With SCAN+rVV10, we obtain for Rh3Cu4 (#139) a density of states within about 0.2 eV of the Fermi level of 0.914 states/eV per atom.
Calculations on the point defect Mg_Sc (site 1 of 3) in Sc6GaN7 (#139) (8.33% Mg-doped) with r2SCAN yield a lattice constant a of 3.157 Å, a lattice constant c of 31.11 Å, a mean distance from the doped site to its 6 nearest neighbours of 2.223 Å and a change in volume per atom of -0.615 %.
With LAK, we obtain for the point defect V_Al^{0} (13-fold site) in Ti6Ru7Al16 (#225) (supercell size: 29 atoms, reference: pure elements) (remark: doubtful: it includes the strain energy of another functional's geometry) a formation energy of 3.0 eV.
With LDA, we obtain for V6CrRu (P4/mmm) a calculated band gap of 0.0 eV.